DFT results

| crystal | symmetry | case | method | E_vac − EF [eV] | measured |
|---|---|---|---|---|---|
| orthorhombic In₂B | Pnnm | (001) facet, 9.5 Å film | PBE+D4 | 4.12 | - |
| trigonal Ag₂In₃ | P3̄m1 | (101̄0) facet, 12.2 Å film | PBEsol | 4.23 | - |
| hexagonal BaPtSb | P6̄m2 | (112̄0) facet, 9.2 Å film | PBE | 3.48 | - |
| orthorhombic MoPAs | Cmc2₁ | (110) facet, 12.4 Å film | r2SCAN | 5.03 | - |
| orthorhombic ordered Hf₀.₅Zr₀.₅C | Pmmn | (010) facet, 7.0 Å film | PBE | 3.89 | - |
| HfPtSi2 | Pmc21 | (010) surface, 13.6 Å film | r2SCAN | 3.52 | - |
| rhodium metal | - | (111) surface slab, about 9 Å thick, with Co for the outermost Rh | PBE | 4.69 | - |
| Ni3In2Bi2 | C2/m | (001) surface, 10.2 Å film | PBEsol | 4.27 | - |
| LaTiGe2 | Cmcm | (001) surface, 10.4 Å film | r2SCAN | 3.47 | - |
| C54 titanium disilicide | - | (001) facet, 4.2 Å film | LDA | 4.24 | TiSi2 (Fddd): work function 3.95 eV |
| trigonal HfZrTiSe₆ | P312 | two-dimensional (2D) nanosheet, 2 layers | LDA | 5.56 | - |
| Zr2SiGe | P21/m | (010) surface, 7.7 Å film | PW91 | 3.32 | - |